HSE06 hybrid DFT run on near-interface V_O for SiO2 on the polar c-plane faces of 4H-SiC, 5.2 Å into the amorphous SiO2 from interface 1, the Si face, (0001), of 4H-SiC against SiO2, total charge 0, reaction: Si-Si + H2 → Si-H + H-Si (remark: one path at one site in one model; not checked against measurements) finished: initial-state energy relative to the isolated neutral site and gas-phase H2 = 0.14 eV, energy of the transition state with respect to the neutral site plus free H2 = 2.16 eV, final-state energy relative to the isolated neutral site and gas-phase H2 = -1.19 eV
rev-vdW-DF2 run on solid Ga2(C8H14BO)2(tBu)4 (C8H14BO has SMILES [O-]B1C2CCCC1CCC2), molecular crystal, space group P1, 1 formula unit per primitive cell finished: mean Ga-O bond length = 2.039 Å, mean Ga-C bond length = 2.031 Å, smallest intermolecular H–H separation = 2.11 Å, smallest intermolecular C–H separation = 2.76 Å, smallest intermolecular C–C separation = 3.62 Å